Pd on C's site in 4H-SiC [P63mc] (4H polytype, hexagonal (h) C site, charge +2, no free-carrier scattering, 1e20 defects/cm³) was studied in r2SCAN + T-matrix and Boltzmann transport (remark: this method missed its lab check on dopants that give free carriers; the defect's scattering is probably a little low), where its average inverse relaxation time for phonon-defect scattering at 2 THz equals 100 ns⁻¹, its average inverse relaxation time for phonon-defect scattering at 3 THz equals 44 ns⁻¹, its average inverse relaxation time for phonon-defect scattering at 4 THz equals 16 ns⁻¹, its average inverse relaxation time for phonon-defect scattering at 6 THz equals 29 ns⁻¹, its average inverse relaxation time for phonon-defect scattering at 8 THz equals 85 ns⁻¹ and its average inverse relaxation time for phonon-defect scattering at 12 THz equals 120 ns⁻¹.